When the etch step (*Ge)SiF3 + F2(g) → *GeF + SiF4(g) (F2 breaking the last Si-Ge back bond; once the site has reacted with 2 F2; Ge in place of three of the site's Si neighbours) on (2×1)-reconstructed Si(100) carrying one F on every dimer atom (1.18 nm² cell) is calculated with r²SCAN+rVV10, the length of the new Ge-F bond in the product is 1.79 Å.